According to PBEsol, AuCu3-type Pd₃La has a mean Fermi velocity of 7.282 10⁵ m/s, a Drude plasma energy (mean over directions) of 4.569 eV and a resistivity times mean free path, ρλ (mean over directions) of 18.71 10⁻¹⁶ Ω m².

According to PW91+SOC, B19 PtMo has a mean Fermi velocity of 3.555 10⁵ m/s.

At the LDA level, nickeline (NiAs) (P63/mmc) (+2% biaxial strain in the (0001) plane, other dimensions held) (remark: doubtful) shows a mean Fermi velocity of 5.206 10⁵ m/s.

At the r²SCAN level, NbW (Pm-3m, cubic) (remark: doubtful) shows a mean Fermi velocity of 7.859 10⁵ m/s.

According to r²SCAN, Al₂Zr (P6/mmm, hexagonal) has a mean Fermi velocity of 6.903 10⁵ m/s.

According to revPBE, Ba (Im-3m, cubic) (at a pressure of 4.5 GPa) has a mean Fermi velocity of 4.506 10⁵ m/s, a Drude plasma energy (mean over directions) of 3.825 eV and a resistivity times mean free path, ρλ (mean over directions) of 16.57 10⁻¹⁶ Ω m².

At the PBEsol level, AuCu3-type Ga₃Sc ((111) plane strained biaxially by -2.25%) (remark: doubtful) shows a mean Fermi velocity of 6.083 10⁵ m/s.

At the PBE level, α-NiS (remark: doubtful) shows a mean Fermi velocity of 3.426 10⁵ m/s.

According to PBE, WMoGe (P3m1) has a mean Fermi velocity of 3.008 10⁵ m/s.

At the PBE level, L11 CuPt (uniaxial strain ∥ [0001]: +4.5%) shows a mean Fermi velocity of 7.822 10⁵ m/s and an energy relative to the unstrained cell of 18.54 meV/atom.

At the PBEsol level, B2 CuSc (Pm-3m, cubic) (cell parameters taken from ScPt) (remark: doubtful) shows a mean Fermi velocity of 4.842 10⁵ m/s.

According to PBE, BaGe (Cmcm, orthorhombic) (remark: doubtful) has a mean Fermi velocity of 3.962 10⁵ m/s.

At the PBEsol level, AlB2-type YSi₂ (remark: doubtful) shows a mean Fermi velocity of 6.583 10⁵ m/s.

According to PBEsol, Ag (Fm-3m, cubic) (at a pressure of 3 GPa) has a mean Fermi velocity of 14.23 10⁵ m/s, a Drude plasma energy (mean over directions) of 9.305 eV and a resistivity times mean free path, ρλ (mean over directions) of 8.220 10⁻¹⁶ Ω m². In the lab, Ag (Fm-3m) at ambient pressure shows a plasma energy of 9 eV (approximate, Drude plasma energy).

According to PBE, hcp Zn (at a pressure of 8 GPa) (remark: doubtful) has a mean Fermi velocity of 14.28 10⁵ m/s.

At the r2SCAN+rVV10 level, TiNbCu2 (P-6m2) (remark: doubtful) shows a mean Fermi velocity of 2.724 10⁵ m/s.